First-principles data

We ran vdW-DF-cx on As1 Ba2 Bi2 Sb3 (P1, no. 1) (remark: doubtful: it includes the strain energy of another functional's geometry) and found that its alloy formation enthalpy from the C2/m parent compounds BaAs₂Bi and BaSb₂Bi is 4.918 meV atom⁻¹.
When La2 Mg1 N1 Zn1 (P4/mmm, no. 123) (at p = 1.5 GPa) is calculated with DFT-HSE06 (remark: without LO-TO splitting), the highest Γ-point phonon frequency is 537 cm⁻¹.
When AgZnVO4 (I-4) (-0.8% biaxial strain in the (100) plane) is calculated with DFT-r2SCAN, the lowest zone-centre optic mode frequency (negative when imaginary) is 64.81 cm⁻¹.
When Ge2 Mo5 V1 (P4̄m2, no. 115) is calculated with r2SCAN+SOC, the heat of formation is -0.2 eV atom⁻¹.
When N1 V3 (P6₃22, no. 182) (lattice parameters set to W₃N values) is calculated with DFT-PBEsol, the density of states within about 0.2 eV of the Fermi energy is 1.046 states/eV per atom.
When ordered Mg₀.₆Zn₀.₄Se (I4̄m2, no. 119) (uniaxial strain ε = +1% along [110]) is calculated with DFT-r2SCAN, the mean transverse normal strain is -0.388 %.
We ran DFT-PBEsol on stannite-type copper cobalt tin sulphide (remark: not the ground state) and found that its density of states within about 0.2 eV of the Fermi energy is 0.481 states/eV per atom, its spin polarization around the Fermi energy is -48.07 % and its maximum spin magnetic moment on a single atom is 1.817 Bohr magnetons.
When Nb4 Ta3 (I4/mmm, no. 139) (biaxial ε∥ = -0.75%, (110) plane) is calculated with r2SCAN+D3(BJ), the volume per atom is 18 A^3/atom.